Calculated properties

crystal  symmetry  case  method  remark  result
ZnTe  F-43m  Ga on Zn's site, charge +1, no free-carrier scattering, 1e20 defects/cm³  PBEsol (partly with r²SCAN force constants) + T-matrix and Boltzmann transport  the same calculation in r2SCAN missed its lab check on dopants that give free carriers  mode-averaged phonon scattering rate at 0.5 THz due solely to defect-induced mass disorder 0.00012 ns⁻¹; mode-averaged phonon scattering rate at 1 THz due solely to defect-induced mass disorder 0.0040 ns⁻¹; mode-averaged phonon scattering rate at 1.5 THz due solely to defect-induced mass disorder 0.074 ns⁻¹; mode-averaged phonon scattering rate at 2 THz due solely to defect-induced mass disorder 0.086 ns⁻¹
indium gallium zinc oxide  R3m, no. 160  tungsten-on-indium substitution (W_In), ordered approximant, net defect charge +3 e, 1×10²⁶ defects/m³, e-ph scattering omitted  PBEsol (partly with r²SCAN force constants) + T-matrix and Boltzmann transport  the same calculation in r2SCAN missed its lab check on dopants that give free carriers; the change in the bonds probably reaches beyond the atoms calculated; the real, disordered material conducts heat much less well  mode-averaged phonon scattering rate at 2 THz due solely to defect-induced mass disorder 10 ns⁻¹
α-gallium(III) oxide  R3̄c, no. 167  iron-on-gallium substitution (Fe_Ga), defect conc. 1E20/cm3, q = +2, 3 unpaired e⁻, excl. free-carrier scattering  r²SCAN + T-matrix and Boltzmann transport  this method missed its lab check on dopants that give free carriers; leaves out scattering by the defect's spin or reorientation  mode-averaged phonon scattering rate at 1.5 THz due solely to defect-induced mass disorder 0.0096 ns⁻¹; mode-averaged phonon scattering rate at 2 THz due solely to defect-induced mass disorder 0.033 ns⁻¹; mode-averaged phonon scattering rate at 3 THz due solely to defect-induced mass disorder 0.22 ns⁻¹; mode-averaged phonon scattering rate at 4 THz due solely to defect-induced mass disorder 1.4 ns⁻¹; mode-averaged phonon scattering rate at 6 THz due solely to defect-induced mass disorder 4.2 ns⁻¹; mode-averaged phonon scattering rate at 8 THz due solely to defect-induced mass disorder 6.2 ns⁻¹
wurtzite gallium(III) nitride  -  cerium-on-gallium substitution (Ce_Ga), defect charge +1, concentration 1e20 cm⁻³, carrier-phonon scattering not included  r²SCAN + T-matrix and Boltzmann transport  this method missed its lab check on dopants that give free carriers  mode-averaged phonon scattering rate at 1 THz due solely to defect-induced mass disorder 0.050 ns⁻¹; mode-averaged phonon scattering rate at 1.5 THz due solely to defect-induced mass disorder 0.29 ns⁻¹; mode-averaged phonon scattering rate at 2 THz due solely to defect-induced mass disorder 1.2 ns⁻¹; mode-averaged phonon scattering rate at 3 THz due solely to defect-induced mass disorder 14 ns⁻¹; mode-averaged phonon scattering rate at 4 THz due solely to defect-induced mass disorder 74 ns⁻¹; mode-averaged phonon scattering rate at 6 THz due solely to defect-induced mass disorder 26 ns⁻¹